Computed values

Q: What does DFT-LDA give for a (11-20) slab of In2AlP2As in P3m1, trigonal (6.2 Å thick film)?
A: The electron affinity (EA) is 4.88 eV.

Task: estimate the HSE06@PBE result for a sheet of Sn4SeS7 in P3m1 (2 layers) (remark: doubtful).
Answer: electron affinity (EA) 4.93 eV

Q: What does rev-vdW-DF2 give for a free-standing 2D crystal of alpha-lead(II) oxide (thickness of 3 layers)?
A: The electron affinity (EA) is 2.71 eV.

Q: What does GGA-PBE give for the (100) surface of SnSi3 in Fmm2 (8.1 Å film, hydrogen-capped)?
A: The electron affinity (EA) is 3.56 eV.

Task: estimate the HSE result for a (11-20) slab of 2H-aluminum phosphide (15.5 Å thick film).
Answer: electron affinity (EA) 3.54 eV

Q: What does r²SCAN give for a (110) slab of ordered RbCl0.5Br0.5 in P4/mmm, tetragonal (8.7 Å thick film)?
A: The electron affinity (EA) is 1.03 eV.

Task: estimate the SCAN result for a (100) film of CsCNS (about 8 Å thick, with Te for the outermost S).
Answer: electron affinity (EA) 1.27 eV

Q: What does DFT-LDA give for a free-standing 2D crystal of hafnium trisulfide (HfS3) in P21/m, monoclinic (thickness of 3 layers)?
A: The electron affinity (EA) is 5.16 eV.